Simulation summary

cubic BaTe(100) with a body-centered cubic Ta(100) overlayer / r2SCAN+rVV10 / shortest interatomic distance across the interface: 2.93 Å / dipole-induced potential shift at the interface: 1.29 eV